First-principles data

The (10$\bar{1}$1) surface of rhombohedral Ni$_{3}$Cu$_{2}$Ge$_{2}$ (R$\bar{3}$m) (thickness t = 10.1 Å) was studied in r2SCAN meta-GGA, where its electron work function equals 4.84 eV.

The (10$\bar{1}$0) surface of hexagonal Ag$_{5}$Se (P$\bar{6}$2m) (thickness t = 4.4 Å) was studied in HSE06 hybrid DFT, where its electron work function equals 4.08 eV.

The (101) surface of tetragonal NiTi$_{4}$Ge$_{3}$ (I4/mcm) (thickness t = 11.0 Å) was studied in HSE06 hybrid DFT (remark: doubtful), where its electron work function equals 4.01 eV.

Within r2SCAN+SOC, the (110) surface of tetragonal ordered Ag$_{2}$Te$_{0.5}$Se$_{2.5}$ (I4/m) (thickness t = 18.5 Å) is found to have an electron work function of 4.96 eV.

A thin (010)-oriented layer of Ni$_{2}$Pt (ca. 11 Å thick) was studied in BLYP, where its electron work function equals 5.03 eV.

Within r2SCAN meta-GGA, the (11$\bar{2}$0) surface of trigonal Cu$_{2}$LaSrSb$_{2}$ (P$\bar{3}$m1) (thickness t = 6.6 Å) is found to have an electron work function of 3.29 eV.

Within r2SCAN meta-GGA, the (100) surface of Mg5In2Ga (I4/mmm) (8.9 Å film) is found to have an electron work function of 3.88 eV.

The (100) surface of PtCu3 (I4/mmm) (3.7 Å film) was studied in GGA-PBEsol, where its electron work function equals 5.07 eV.

The (101) surface of tetragonal V$_{4}$SiSb$_{2}$ (I4/mcm) (thickness t = 6.3 Å) was studied in GGA-PBEsol, where its electron work function equals 4.39 eV.

The (110) surface of TiPt2Al (P4/mmm) (8.0 Å film) was studied in GGA-PBEsol, where its electron work function equals 4.63 eV.

The (10-10) surface of BaPdIn (P-62m) (6.7 Å film) was studied in r2SCAN meta-GGA, where its electron work function equals 2.17 eV.

Within GGA-PBEsol, the (100) surface of monoclinic SnPt$_{5}$ (C2/m) (thickness t = 12.5 Å) is found to have an electron work function of 5.15 eV.

Within GGA-PBEsol, the (10$\bar{1}$0) surface of rhombohedral Sn$_{6}$CuCo (R$\bar{3}$) (thickness t = 5.3 Å) is found to have an electron work function of 4.51 eV.

Within HSE06 hybrid DFT, the (111) surface of L12 Rh$_{3}$Ta (thickness t = 13.3 Å) is found to have an electron work function of 4.82 eV.

Within GGA-PBEsol, the (11$\bar{2}$0) surface of hexagonal AlCo$_{3}$ (P$\bar{6}$m2) (thickness t = 3.8 Å) is found to have an electron work function of 4.31 eV.

The (101) surface of tetragonal Ga$_{4}$Ir$_{5}$Ru (P4/mmm) (thickness t = 11.2 Å) was studied in r2SCAN+SOC, where its electron work function equals 4.54 eV.

Within GGA-PBEsol, the (010) surface of orthorhombic Ag$_{4}$Au$_{3}$ (Immm) (thickness t = 6.1 Å) is found to have an electron work function of 4.76 eV.

Within r2SCAN meta-GGA, the (110) surface of Ta3Pt4 (I4/mmm) (7.1 Å film) is found to have an electron work function of 4.77 eV.

Within HSE06+D3(BJ), a sheet of Cu2Te (Cmcm) (1 layer) (remark: doubtful) is found to have an electron work function of 4.41 eV.

The (100) surface of monoclinic CoIr$_{2}$ (C2/m) (thickness t = 14.0 Å) was studied in HSE06 hybrid DFT, where its electron work function equals 4.97 eV.

The (100) surface of tetragonal Cu$_{2}$Nb (I4/mmm) (thickness t = 5.4 Å) was studied in HSE06 hybrid DFT, where its electron work function equals 4.21 eV.

The (10$\bar{1}$0) surface of hexagonal GaPd$_{2}$Sr (P6$_{3}$/mmc) (thickness t = 7.5 Å) was studied in SOGGA, where its electron work function equals 3.30 eV.

Within GGA-PBEsol, the (110) surface of HfMnAu4 (P4/mmm) (9.8 Å film) is found to have an electron work function of 4.74 eV.

Within r2SCAN+SOC, the (010) surface of monoclinic IrTe$_{5}$ (C2/m) (thickness t = 8.1 Å) is found to have an electron work function of 4.91 eV.